Computed values

* clean amorphous InGaZnO4, F atom (bonded to Si, and to Ga of the surface) of intact adsorbed SiF4, coverage = 0.86/nm2: HSE06 ΔSCF on r2SCAN+rVV10 geometries (remark: not checked against measurements; one small patch, and a learned potential made the glass) F 1s binding energy minus that of F bonded to Si in gaseous SiF4 -3.05 eV
* H-terminated Si(100)-(2×1) (one H per dimer atom), F atom (bonded to Si of the surface; one of 2 alike) of reacted F2 (split into 2 × F (on Si)), coverage = 0.85/nm2: PBEsol ΔSCF on r2SCAN+rVV10 geometries (remark: not checked against measurements; other products may be lower) F 1s core-level shift with respect to F bound to another F in gaseous F2 -6.22 eV
* amorphous Al2O3 bearing 7.2 OH groups per square nanometer, F atom (bonded to Mo, and to Al of the surface) of intact adsorbed MoF6, coverage = 0.90/nm2: HSE06 ΔSCF on r2SCAN+rVV10 geometries (remark: not checked against measurements; one small patch, and a learned potential made the glass; the surface is metastable, as it has a lower form; includes a rearrangement of the slab; at best metastable, as a reacted form is lower; a bond of the surface opens) F 1s binding energy minus that of F bonded to Mo in gaseous MoF6 -2.82 eV
* Ir(111) with a quarter monolayer of O adsorbed at fcc hollows in a (2×2) pattern, F atom (in C2F3O2; bonded to C; one of 3 alike) of reacted CF3COOH (split into C2F3O2 (on Ir) and H (on O)), coverage = 0.98/nm2: r2SCAN ΔSCF on r2SCAN+rVV10 geometries (remark: not checked against measurements; other products may be lower) F 1s binding energy shift relative to F bonded to C in gas-phase CF3COOH (work function of the adsorbate-free surface added) -1.30 eV, ΔBE_initial(F 1s) vs. F bonded to C in CF3COOH(g), with Φ of the adsorbate-free surface added 0.33 eV, core-hole screening part of the F 1s CLS relative to F bonded to C in an isolated CF3COOH molecule, with the pre-adsorption surface work function added to the binding energy -1.63 eV
* hydroxylated (-111) surface of monoclinic HfO2 with 2.3 terminal and 2.3 bridging OH groups per nm², F atom (bonded to C; F-C 1.36 Å; one of 4 alike) of intact adsorbed hexafluorobutadiene, coverage = 0.76/nm2: PBEsol ΔSCF on r2SCAN+rVV10 geometries (remark: not checked against measurements; a bond of the surface opens) ΔEb(F 1s) relative to the C-bound F site in an isolated C4F6 molecule (1.35 Å from its non-H neighbor) -2.06 eV
* clean Ru(0001) surface, F atom (bonded to C, and to Ru of the surface; F-C 1.48 Å, F-surface Ru 2.24 Å) of intact adsorbed hexafluorobutadiene, coverage = 0.99/nm2: PBEsol ΔSCF on r2SCAN+rVV10 geometries (remark: not checked against measurements) F 1s binding energy shift relative to F bonded to C in gas-phase C4F6 (1.31 Å from its heavy neighbor), with the adsorbate-free surface's work function added -4.34 eV
* amorphous Si3N4 bearing 4.3 NH2 groups and 4.3 NH groups per square nanometer, F atom (bonded to Si of the surface; accepting an H bond from F) of reacted NF3 (split into N2 (with N from the slab, with no bond to the surface), 2 × F (on Si) and HF (with H from the slab, with no bond to the surface)), coverage = 0.86/nm2: PBEsol ΔSCF on r2SCAN+rVV10 geometries (remark: not checked against measurements; one small patch, and a learned potential made the glass; the surface is metastable, as it has a lower form; other products may be lower) F 1s binding energy minus that of F bonded to N in gaseous NF3 -5.63 eV
* amorphous SiO2 bearing 4.1 OH groups per square nanometer, F atom (in BF2; bonded to B; one of 2 alike) of reacted BF3 (split into BF2 (on O) and F (on Si)), coverage = 0.69/nm2: r2SCAN ΔSCF on r2SCAN+rVV10 geometries (remark: not checked against measurements; one small patch, and a learned potential made the glass; the surface is metastable, as it has a lower form; other products may be lower) F 1s binding energy minus that of F bonded to B in gaseous BF3 -1.66 eV, F 1s CLS in the initial-state approximation, relative to F bonded to B in isolated BF3 molecules -0.36 eV, F 1s final-state shift (screening part only) vs. B-bonded F in BF3(g) -1.30 eV
* pristine MgO (100) facet, F atom (bonded to Mg of the surface) of reacted CF2 (split into CO (with O from the slab, on Mg) and 2 × F (on Mg)), coverage = 0.71/nm2: PBEsol ΔSCF on r2SCAN+rVV10 geometries (remark: not checked against measurements; other products may be lower) F 1s binding energy minus that of F bonded to C in gaseous CF2 -8.52 eV